DFT results

Calculations on In substituting for W in WMoSe4 [P-6m2] (1 in 4) with rev-vdW-DF2 yield a cell parameter a of 3.376 Å, a cell parameter along the c axis of 12.90 Å, an average bond length at the dopant site (6 nearest neighbors) of 2.683 Å and a lattice volume change on a per-atom basis of 3.147 %.
Calculations on iodine replacing tellurium in ordered GaTe0.5Se0.5 [P-6m2] (12.5% I doping) with PBE+D3(BJ) yield a cell parameter a of 3.947 Å, a cell parameter along the c axis of 16.32 Å, an average bond length at the dopant site (3 nearest neighbors) of 2.802 Å and a lattice volume change on a per-atom basis of 0.822 %.
With GGA-PBEsol, we obtain for TiVGe2Si2 [F222] a cell parameter a of 4.768 Å, a b-axis lattice constant of 8.226 Å, a cell parameter along the c axis of 8.531 Å, a crystallographic density Dx of 5.960 g/cm³, an average nearest-neighbour interatomic distance of 2.532 Å and a min. internuclear distance of 2.526 Å.
With PBE+D3(BJ), we obtain for arsenic replacing sulfur (site 2 of 2) in ordered In0.75Ga0.25Se0.5S0.5 [P3m1] (1 out of 8) a cell parameter a of 3.925 Å, a cell parameter along the c axis of 15.90 Å, an average bond length at the dopant site (3 nearest neighbors) of 2.589 Å and a lattice volume change on a per-atom basis of -0.079 %.